{"formula": "tetragonal Ba4CaIn2Sb", "sg": "I4/mcm", "xc": "PBEsol", "maximum on-site magnetic moment [μ_B]": 0.03, "μ0M [T]": 0.02, "absolute spin polarisation at the Fermi level [%]": 2}
{"formula": "monoclinic V2O3(OH)", "sg": "Pm", "xc": "r²SCAN+U+rVV10", "maximum on-site magnetic moment [μ_B]": 1.44, "μ0M [T]": 0.56, "energy gain of the FM state over the most stable alternative spin configuration [meV per magnetic atom]": 16}
{"formula": "orthorhombic EuTmCuTe3", "sg": "Cmcm", "xc": "PBE", "remark": "4f moments left out", "maximum on-site magnetic moment [μ_B]": 6.89, "μ0M [T]": 0.47, "energy gain of the FM state over the most stable alternative spin configuration [meV per magnetic atom]": 1}
{"formula": "Mn7S2Cl10", "sg": "C2/m", "xc": "r²SCAN+U", "maximum on-site magnetic moment [μ_B]": 4.47, "μ0M [T]": 0.00, "energy gain of the FM state over the most stable alternative spin configuration [meV per magnetic atom]": -18}